formula; symmetry; functional; net magnetic moment μ [μ_B/atom]
TlBaCl3; Pnma; PBE; 0.0
SrIr3Ga2; P6/mmm; PBEsol; 0.0
K4MgH6; R-3c; r²SCAN+rVV10; 0.0
La3NF6; Imm2; r2SCAN; 0.0